First-principles data

As2 Ga1 In3 Sb2 (Pmm2), indium-site aluminum (Al_In) (site 2 of 2), 1 in 12 by DFT (LDA) => computed HOMO-LUMO energy gap ΔEHL 0.000 eV
monoclinic Ag₂CO₃, carbon-site phosphorus (P_C), 12.5% P by DFT (LDA) => computed HOMO-LUMO energy gap ΔEHL 0.000 eV
Cu2 Ge1 Hg1 S1 Se3 (Cm), copper-site platinum (Pt_Cu), 1 in 8 by r2SCAN+rVV10 => computed HOMO-LUMO energy gap ΔEHL 0.000 eV
Li2PdI6, Mg substituting for Li in a sheet, 1 in 8 by AM05 => computed HOMO-LUMO energy gap ΔEHL 0.000 eV
Bi2 In1 Sb3 Te9 (P3m1), neutral native antimony interstitial (Sbᵢ), 45-atom cell by r2SCAN+D3(BJ) (remark: doubtful: a label or description may not fit the structure that was computed) => computed HOMO-LUMO energy gap ΔEHL 0.000 eV
Al3 Ga1 N3 P1 (Amm2) by r2SCAN+D3(BJ) => computed HOMO-LUMO energy gap ΔEHL 0.024 eV
Al5 In1 Sb6 (Pm), aluminum-site tin (Sn_Al) (site 3 of 5), 1 in 10 by DFT-PBEsol => computed HOMO-LUMO energy gap ΔEHL 0.000 eV, computed largest energy gap near the Fermi level 0.232 eV
Hg1 In4 P4 S1 (R3m), sulfur-site antimony (Sb_S), 1 in 4 by DFT-HSE06 => computed HOMO-LUMO energy gap ΔEHL 0.000 eV
Hg1 Se1 Te1 Zn1 (P1) by vdW-DF3-opt2 => computed HOMO-LUMO energy gap ΔEHL 0.054 eV
In5P2As3 (F222), Sn substituting for As (site 2 of 2), 1 in 9 by DFT (LDA) => computed HOMO-LUMO energy gap ΔEHL 0.000 eV
In3Ga2Sb5 (Cm), Ge substituting for Ga, 1 in 6 by DFT (LDA) => computed HOMO-LUMO energy gap ΔEHL 0.000 eV
tetradymite-type Sb2SeTe2 (R-3m), Ge substituting for Sb, 1 in 14 by DFT (LDA) => computed HOMO-LUMO energy gap ΔEHL 0.000 eV